Calculated properties

Formula; Symmetry; Theory; Result
RhPt2Ag; P4/mmm; r²SCAN; "mean net atomic charge of Rh from Bader analysis 0.27 e; mean net atomic charge of Pt from Bader analysis -0.25 e; mean net atomic charge of Ag from Bader analysis 0.22 e"
Sc₄Mg₃Ga; P4/mmm, tetragonal; r²SCAN; "mean net atomic charge of Sc from Bader analysis 1.04 e; mean net atomic charge of Mg from Bader analysis -0.71 e; mean net atomic charge of Ga from Bader analysis -2.04 e"
Ta₃Nb₄In; P4/mmm, tetragonal; r²SCAN; "mean net atomic charge of Ta from Bader analysis -0.09 e; mean net atomic charge of Nb from Bader analysis 0.22 e; mean net atomic charge of In from Bader analysis -0.59 e"
SnNb(PO₄)₂; C2/m, monoclinic; r²SCAN; "mean net atomic charge of Sn from Bader analysis 1.61 e; mean net atomic charge of Nb from Bader analysis 2.62 e; mean net atomic charge of P from Bader analysis 3.88 e; mean net atomic charge of O from Bader analysis -1.50 e"
ZrTiTe₃; Cmc2₁, orthorhombic; r2SCAN+rVV10; "mean net atomic charge of Zr from Bader analysis 1.64 e; mean net atomic charge of Ti from Bader analysis 1.32 e; mean net atomic charge of Te from Bader analysis -0.99 e"
NaTe₃; P3̄c1, trigonal; r2SCAN+rVV10; "mean net atomic charge of Na from Bader analysis 0.84 e; mean net atomic charge of Te from Bader analysis -0.28 e"
Zr₂CoNi; P1̄, triclinic; r²SCAN; "mean net atomic charge of Zr from Bader analysis 1.32 e; mean net atomic charge of Co from Bader analysis -1.37 e; mean net atomic charge of Ni from Bader analysis -1.28 e"
Hf₂PdAg₃; P4mm, tetragonal; r²SCAN; "mean net atomic charge of Hf from Bader analysis 1.65 e; mean net atomic charge of Pd from Bader analysis -1.07 e; mean net atomic charge of Ag from Bader analysis -0.74 e"
Ba2Ni2Zn7; P-1; r²SCAN; "mean net atomic charge of Ba from Bader analysis 1.19 e; mean net atomic charge of Ni from Bader analysis -0.52 e; mean net atomic charge of Zn from Bader analysis -0.19 e"
Ag2Se; P212121; r²SCAN; "mean net atomic charge of Ag from Bader analysis 0.29 e; mean net atomic charge of Se from Bader analysis -0.58 e"
GaTe; C2/m, monoclinic; r2SCAN+rVV10; "mean net atomic charge of Ga from Bader analysis 0.52 e; mean net atomic charge of Te from Bader analysis -0.52 e"
LiAcSbH; P3m1, trigonal; r²SCAN; "mean net atomic charge of Li from Bader analysis 0.85 e; mean net atomic charge of Ac from Bader analysis 1.81 e; mean net atomic charge of Sb from Bader analysis -1.91 e; mean net atomic charge of H from Bader analysis -0.75 e"
ordered In₀.₁₂₅Ga₀.₇₅Al₀.₁₂₅; P4/mmm, tetragonal; r²SCAN; "mean net atomic charge of In from Bader analysis 0.22 e; mean net atomic charge of Ga from Bader analysis -0.14 e; mean net atomic charge of Al from Bader analysis 0.65 e"
HoAuSn; F4̄3m, cubic; r²SCAN; "mean net atomic charge of Ho from Bader analysis 1.68 e; mean net atomic charge of Au from Bader analysis -1.53 e; mean net atomic charge of Sn from Bader analysis -0.15 e"
KNa(SH)₂; C2/m, monoclinic; r2SCAN+rVV10; "mean net atomic charge of K from Bader analysis 0.81 e; mean net atomic charge of Na from Bader analysis 0.87 e; mean net atomic charge of H from Bader analysis -0.06 e; mean net atomic charge of S from Bader analysis -0.78 e"
SrZnF₄; P2₁/c, monoclinic; r²SCAN; "mean net atomic charge of Sr from Bader analysis 1.74 e; mean net atomic charge of Zn from Bader analysis 1.51 e; mean net atomic charge of F from Bader analysis -0.81 e"
Mg₆IrZn₁₂; R3̄, rhombohedral; r²SCAN; "mean net atomic charge of Mg from Bader analysis 1.56 e; mean net atomic charge of Ir from Bader analysis -2.55 e; mean net atomic charge of Zn from Bader analysis -0.57 e"
Y₄Sb₂AsTe; P2/m, monoclinic; r2SCAN+rVV10; "mean net atomic charge of Y from Bader analysis 1.74 e; mean net atomic charge of Sb from Bader analysis -1.79 e; mean net atomic charge of As from Bader analysis -1.91 e; mean net atomic charge of Te from Bader analysis -1.47 e"
Tl₃CrPu₂Se₆; C2/m, monoclinic; r2SCAN+rVV10; "mean net atomic charge of Tl from Bader analysis 0.55 e; mean net atomic charge of Cr from Bader analysis 1.28 e; mean net atomic charge of Pu from Bader analysis 1.70 e; mean net atomic charge of Se from Bader analysis -1.05 e"
Ba₃Sc₂O₅Te; P4/mmm, tetragonal; r²SCAN; "mean net atomic charge of Ba from Bader analysis 1.48 e; mean net atomic charge of Sc from Bader analysis 2.03 e; mean net atomic charge of O from Bader analysis -1.42 e; mean net atomic charge of Te from Bader analysis -1.38 e"
NaAm₃TaO₆; R3̄c, rhombohedral; r²SCAN; "mean net atomic charge of Na from Bader analysis 0.85 e; mean net atomic charge of Am from Bader analysis 1.58 e; mean net atomic charge of Ta from Bader analysis 2.75 e; mean net atomic charge of O from Bader analysis -1.39 e"
Ca₂Sn₂As₃; C2/m, monoclinic; r2SCAN+rVV10; "mean net atomic charge of Ca from Bader analysis 1.46 e; mean net atomic charge of Sn from Bader analysis 0.43 e; mean net atomic charge of As from Bader analysis -1.26 e"
PtAuSn₄; P4/mmm, tetragonal; r²SCAN; "mean net atomic charge of Pt from Bader analysis -1.23 e; mean net atomic charge of Au from Bader analysis -0.97 e; mean net atomic charge of Sn from Bader analysis 0.55 e"
Sc2V3Si4; P21/c; r²SCAN; "mean net atomic charge of Sc from Bader analysis 1.48 e; mean net atomic charge of V from Bader analysis 0.80 e; mean net atomic charge of Si from Bader analysis -1.34 e"